Calculated properties

Formula & Symmetry & Case & Method & Surface energy [J/m²] \\
\hline
Mn2TlSe4 & P2/m & (001) slab & r²SCAN & 0.13 \\